Simulation summary

| Crystal | Symmetry | System | Functional | Remark | Result |
|---|---|---|---|---|---|
| ordered Ge0.375Sn0.625 | I-42m | - | OFR2 | - | density of states within about 0.4 eV of the Fermi level 0.068 states/eV per atom |
| HfCrAl4 | Pmma | - | rev-vdW-DF2 | - | density of states within about 0.4 eV of the Fermi level 0.579 states/eV per atom; spin polarisation near the Fermi level -8.75 %; largest spin moment on one atom 1.056 μB |
| MgScPd6 | P4/mmm | - | HSEsol | - | density of states within about 0.4 eV of the Fermi level 0.595 states/eV per atom |
| SrAu4Zn6 | P-6m2 | neutral Zn antisite on the Au site (8-fold site), 33-site supercell | HISS | - | density of states within about 0.4 eV of the Fermi level 0.315 states/eV per atom |
| Ti10ZnSb5 | C2 | neutral Ti vacancy (15-fold site), 32-site supercell | LDA | doubtful: the average over energy may be far from the value at the Fermi level itself, and can even change the other way | density of states within about 0.4 eV of the Fermi level 1.003 states/eV per atom |
| WC-type molybdenum monocarbide | - | Al atom occupying a Mo lattice site, 1 out of 18 | SOGGA | - | density of states within about 0.4 eV of the Fermi level 0.323 states/eV per atom |
| niobium gallium carbide MAX phase | - | - | HSE06 | - | density of states within about 0.4 eV of the Fermi level 0.314 states/eV per atom |
| IrAl2O6 | P4_2/mnm | Zn atom occupying an Al lattice site, 1 out of 8 | HISS | doubtful: the cell isn't fully relaxed | density of states within about 0.4 eV of the Fermi level 0.176 states/eV per atom |